BH2 adsorbed on Ru(0001) precovered with 2.5 acac per nm², 1.59 nm² cell, acac: acetylacetonate
functional: r²SCAN+rVV10//rev-vdW-DF2
remark: the same calculation in rev-vdW-DF2 missed its lab check on clean surfaces
formation energy referenced to gas-phase BH$_3$ and H$_2$: -2.06 eV

Rh(CH3)Cl2 adsorbed on Rh(111)
functional: optB88-vdW//rev-vdW-DF2
remark: the same calculation in rev-vdW-DF2 missed its lab check
formation energy (reference phases: Rh(s), CH$_4$(g), HCl(g), H$_2$(g)): -0.84 eV

N on O's site in amorphous InGaZnO4 (cooled at 270 K/ps), at an O site originally bonded to Ga at 1.87 Å, Ga at 1.92 Å, In at 2.18 Å, Zn at 2.22 Å, Fermi level at the conduction band minimum, against ½N2 and ½O2
functional: DD-PBE0
remark: a learned potential made the glass; not checked against measurements, and a related check on crystals missed; a single hole may be bound too weakly; one site in one model; may include the glass's own relaxation
E$_{form}$, charge state 0: 4.86 eV

CCHCHCHCCHO adsorbed on Mo(111)
functional: RPBE//rev-vdW-DF2
remark: the same calculation in rev-vdW-DF2 missed its lab check
formation energy w.r.t. CH$_4$(g) + H$_2$O(g) + H$_2$(g): 7.02 eV